Computed values

compound; functional; remark; threshold voltage shift [V]; additional thickness [angstrom]; formation energy per cation from the crystalline oxide [eV]
amorphous SiO2/HfO2 with an oxide layer of 75% Mo and 25% Ga; r2SCAN meta-GGA; a learned potential made the glass; -0.128; 3.91; -0.062